First-principles data

Task: estimate the GGA-PBEsol result for the (100) surface of Mg4LaIr2 (space group P42/mnm) (8.4 Å film).
Answer: density of states within about 0.2 eV of the Fermi level 0.438 states/eV per atom

Q: What does GGA-PBEsol give for Pd7InSb2 (space group I4/mmm)?
A: The elastic constant C33 is 200.4 GPa, the elastic constant C44 is 66.94 GPa, the Poisson's ratio (Hill average) is 0.360, the longitudinal speed of sound in a polycrystal is 4.524 km/s, the transverse speed of sound in a polycrystal is 2.116 km/s and the elastic Debye temperature is 273.1 K.

Task: estimate the mBEEF result for L12 Fe$_3$Ga.
Answer: net magnetic moment 1.8 μB/atom

Task: estimate the HSE result for rhombohedral Ca$_3$Ni$_7$SiGe (space group R3m).
Answer: calculated band gap 0.0 eV

Q: What does MS-PBEl give for the (10-10) surface plane of hexagonal FeNi$_2$ (space group P-62m) (17.6 Å film)?
A: The density of states within about 0.2 eV of the Fermi level is 0.888 states/eV per atom, the spin polarisation near the Fermi level is -64.44 % and the largest spin moment on one atom is 3.033 μB.

Q: What does DFT-LDA give for a Sb atom occupying a Bi lattice site in orthorhombic Cu$_4$Sn$_3$Bi (space group Pmm2) (1 in 4) (remark: doubtful: it includes the strain energy of another functional's geometry)?
A: The substitution energy is -0.3 eV.

Q: What does GGA-PBEsol give for orthorhombic ordered AlP$_{0.2}$As$_{0.2}$Sb$_{0.6}$ (space group Imm2)?
A: The formation energy is -0.2 eV/atom.

Q: What does HSE give for Mg substituting for Ag in a sheet of AgAuCl4 (1 in 6)?
A: The calculated widest gap near the Fermi level is 1.843 eV and the calculated gap between filled and empty levels is 0.000 eV.

Task: estimate the TASK result for a Pt atom occupying a Rh lattice site (next to 8 Al and 6 Ni) in tetragonal RhNiAl$_2$ (space group P4/mmm) (16.7% Pt).
Answer: density of states within about 0.4 eV of the Fermi level 0.463 states/eV per atom

Q: What does r2SCAN+SOC give for monoclinic Ba$_4$Sr$_3$Ca$_2$ (space group C2/m)?
A: The density of states within about 0.2 eV of the Fermi level is 1.414 states/eV per atom.

Task: estimate the GGA-PBEsol result for Ti8Co3Ni (space group C2/m) (remark: doubtful: it relaxed to a cell whose proportions differ from the given one's by over 8%).
Answer: volume 14 Å³/atom

Task: estimate the rVV10 result for a nanosheet of monoclinic ordered Sn$_{0.5}$Ge$_{0.5}$S$_{0.5}$Se$_{1.5}$ (space group P2$_1$/m) (2 layers).
Answer: electron affinity 5.9 eV

Task: estimate the HSE result for the (11-20) surface plane of rhombohedral Pb$_2$TaRuO$_6$ (space group R-3) (5.6 Å film).
Answer: calculated band gap 1.9 eV

Q: What does HSE12 give for a neutral Se vacancy (site 1 of 4) in Nb4GeSe8 (space group P-1) (26-atom cell)?
A: The density of states within about 0.4 eV of the Fermi level is 0.242 states/eV per atom.

Q: What does r²SCAN give for a slab cut parallel to the (110) plane of HfPtPb (about 11 Å thick)?
A: The work function is 4.3 eV.

Q: What does HSE give for wurtzite-stannite Ag$_2$HgGeS$_4$?
A: The calculated band gap is 1.4 eV.

Q: What does PBEsol+DMFT give for the (001) surface plane of tetragonal ZrNi$_4$P$_2$ (space group P4$_2$/mnm) (3.5 Å film)?
A: The largest lasting moment of a d shell in the paramagnet is 0.123 μB, the largest instantaneous moment of a d shell is 0.996 μB and the mass enhancement of the quasiparticles is 1.483.

Q: What does optPBE-vdW give for the (100) surface plane of tetragonal Pu$_2$Ni$_2$Sn (space group P4/mbm) (10.5 Å film) (remark: not the ground state; doubtful: it includes the strain energy of another functional's geometry)?
A: The surface energy is 1.4 J/m2.

Q: What does DFT-LDA give for the (10-10) surface plane of hexagonal La$_6$In$_2$Al (space group P-62m) (21.9 Å film)?
A: The work function is 2.9 eV.

Q: What does GGA-PBEsol give for the (110) surface plane of monoclinic FeCo$_3$Ni$_2$ (space group C2/m) (9.6 Å film)?
A: The work function is 4.7 eV.

Task: estimate the r²SCAN result for the (110) surface plane of cubic MnAl (space group Pm-3m) (6.2 Å film).
Answer: density of states within about 0.2 eV of the Fermi level 0.578 states/eV per atom, spin polarisation near the Fermi level -51.66 % and largest spin moment on one atom 3.854 μB

Q: What does HSE give for a B atom occupying a Si lattice site (site 2 of 2) in tetragonal ordered Sn$_{0.25}$Si$_{0.25}$Ge$_{0.5}$ (space group P-4m2) (1 in 6)?
A: The calculated widest gap near the Fermi level is 0.219 eV and the calculated gap between filled and empty levels is 0.000 eV.

Q: What does GGA-PBEsol give for monoclinic Na$_2$LaYTeS$_3$ (space group Pm) (remark: doubtful)?
A: The hole mass (harmonic mean over directions) is 0.615 m_e.

Task: estimate the HSE result for triclinic Fe$_2$Bi$_5$O$_{12}$ (space group P-1) (remark: not the ground state; doubtful: the run may have ended in a false, metastable or unconverged electronic or spin state).
Answer: density of states within about 0.4 eV of the Fermi level 0.184 states/eV per atom, spin polarisation near the Fermi level 60.96 % and largest spin moment on one atom 1.870 μB

Task: estimate the HSE12s result for a nanosheet of RhClI$_2$.
Answer: ionization energy 6.7 eV

Q: What does GGA-PBEsol give for a Ca atom occupying a Mg lattice site in orthorhombic ordered Mg$_{0.5}$Zn$_{1.5}$Ga (space group Immm) (1 in 6)?
A: The density of states within about 0.4 eV of the Fermi level is 0.278 states/eV per atom.

Task: estimate the WC result for a neutral missing H atom in cubic CsB$_3$H$_3$ (space group Fm-3m) (28-atom cell).
Answer: net spin moment of the cell 1 μB and largest spin moment on one atom 0.144 μB

Q: What does GGA-PBEsol give for triclinic SrAs$_2$S$_4$ (space group P1)?
A: The formation energy is -0.7 eV/atom.

Task: estimate the DFT-LDA result for the (10-10) surface plane of hexagonal CaAs (space group P-62m) (18.0 Å film) (remark: doubtful: it includes the strain energy of another functional's geometry).
Answer: surface energy 1.0 J/m2

Q: What does GGA-PBEsol give for neutral antisite Ba on the Sr sublattice in hexagonal Ba$_3$Sr$_2$Sb$_3$ (space group P6$_3$/mcm) (32-atom cell)?
A: The density of states within about 0.4 eV of the Fermi level is 0.478 states/eV per atom.

Task: estimate the r2SCAN+SOC result for a Si atom occupying a C lattice site (next to 5 Hf and 1 Mo) in triclinic Hf$_3$MoC$_4$ (space group P-1) (1 in 16) (remark: doubtful: it includes the strain energy of another functional's geometry).
Answer: substitution energy 3.5 eV

Q: What does HSE give for P substituting for O in MgHOF (space group Pnma) (1 in 8)?
A: The substitution energy is 7.1 eV.